First-principles data

| Crystal | Symmetry | Functional | Result |
|---|---|---|---|
| C9H6CoN8O2 | C2 | r2SCAN+rVV10 | shear modulus 12.0 GPa; Young's modulus 31.9 GPa; Poisson ratio 0.32; density 1.94 g/cm³; hydrostatic bulk modulus 22.6 GPa; universal anisotropy index 3.2 |
| BaBi2SnS6 | R3 | r2SCAN+rVV10 | electron mass (in the ab plane) 1.2 m_e; electron mass (along c) 1.1 m_e |
| K2Cr2O7 | C2/c | r²SCAN | quadrupole coupling size (Cr) 12.0 MHz; highest NQR line (Cr) 6.07 MHz |
| Rb3K2IrO6 | C2/m | r²SCAN | site moments (Ir) 0.78 μB |
| Sr6PdZn5 | Cmmm | r²SCAN | field gradient Vzz (Pd) -0.44 ×10²¹ V/m²; field gradient's asymmetry (Pd) 0.26; quadrupole coupling size (Pd) 6.97 MHz; highest NQR line (Pd) 2.07 MHz |
| Rb2Ca2BiP | P4mm | r2SCAN+rVV10 | electron effective mass 0.24 m_e |
| Pd5Cu2Sb | I4/mmm | r²SCAN | nearest neighbours (Pd–Cu) 2.59 Å; nearest neighbours (Pd–Pd) 2.80 Å; nearest neighbours (Pd–Sb) 2.80 Å |
| NaPt2Ga2 | P4/mbm | r²SCAN | absorption of a small sphere in water (400 to 700 nm) 20 μm²/μm³; absorption of a small sphere in water (700 to 1350 nm) 8.1 μm²/μm³ |
| La2Pt4AgAs3 | P-4m2 | r²SCAN | permittivity at 633 nm (ε1) 5.7; permittivity at 633 nm (ε2) 15 |
| KSrInCl6 | P-31c | r2SCAN+rVV10 | energy above hull 38 meV/atom; cohesive energy 3.61 eV/atom; density 2.74 g/cm³ |
| TlFeIrO6 | P312 | r2SCAN+U | nearest neighbours (Ir–O) 1.93 Å; nearest neighbours (Fe–O) 1.99 Å; nearest neighbours (Tl–O) 2.28 Å |
| Rb2GdCl5 | Pnma | r2SCAN+rVV10 | electrons per atom (filled shells, Rb 4p) 6.0; band centre from the valence band top (filled shells, Rb 4p) -8.18 eV; electrons per atom (filled shells, Gd 5d) 1.6; electrons per atom (filled shells, Gd 4f) 7.1; band centre from the valence band top (filled shells, Gd 4f) -3.15 eV; electrons per atom (filled shells, Cl 3p) 5.6 |
| CaGa2Al | Pnma | r²SCAN | bulk modulus 60 GPa |
| AuRhF6 | C2/m | HSE | theoretical least direct gap 0.94 eV; theoretical band gap with spin-orbit coupling 0.96 eV; theoretical least direct gap with spin-orbit coupling 0.97 eV |
| BiCr3(BO3)4 | R32 | r2SCAN+U | gap slope with pressure 14.3 meV/GPa; theoretical gap slope with log volume -2.57 eV; log moment slope with log volume 0.15; hydrostatic bulk modulus 179 GPa |
| Ba5Au2N2 | C2/m | HSE | theoretical band gap with spin-orbit coupling 0.00 eV |
| Sc2Hf3Zr | C2/c | r²SCAN | plasma frequency 2.53 eV; rms Fermi velocity 2.11 ×10⁵ m/s; resistivity times mean free path 18.3 ×10⁻¹⁶ Ω m²; lowest plasma frequency 2.32 eV; highest plasma frequency 2.71 eV; resistivity times mean free path along best axis 17.0 ×10⁻¹⁶ Ω m² |
| Li2MgPuS4 | P2/m | r2SCAN shifted to the HSE06 gap | refractive index at long wavelengths 2.46; electronic permittivity 6.06; refractive index at 589 nm 2.79; birefringence at long wavelengths 0.251; birefringence at 589 nm 0.434; onset of direct absorption at 1 per μm 1.98 eV |
| NaAlTeS | Cc | r2SCAN+rVV10 shifted to the HSE06 gap | onset of direct absorption at 1 per μm 3.89 eV; theoretical onset above band gap 0.23 eV; onset of direct absorption at 10 per μm 4.25 eV; direct absorption at 589 nm 0.00 per μm; efficiency of an ideal solar cell 0.5 μm thick by direct absorption 0.2 % |
| MoRh2Pt | Ama2 | r²SCAN | colour CIELAB (L*) 85; colour CIELAB (a*) 0.00; colour CIELAB (b*) -4; colour CIELAB (C*) 4 |
| Ba4CuRe2O12 | C2/m | r2SCAN+U | magnetisation 0.044 T |
| Na2HgF4 | I41/amd | r²SCAN | field gradient Vzz (Na) 0.76 ×10²¹ V/m²; field gradient's asymmetry (Na) 0.80; quadrupole coupling size (Na) 1.92 MHz; highest NQR line (Na) 1.06 MHz; field gradient Vzz (F) 6.42 ×10²¹ V/m²; field gradient's asymmetry (F) 0.28 |
| Pb2HgNpO8 | Cmmm | r2SCAN shifted to the HSE06 gap | theoretical onset above band gap 0.61 eV; onset of direct absorption at 10 per μm 2.42 eV; direct absorption at 589 nm 0.089 per μm; efficiency of an ideal solar cell 0.5 μm thick by direct absorption 12.9 % |
| Ac5Pu2S12 | C2/m | r2SCAN+rVV10 | theoretical band gap 0.61 eV |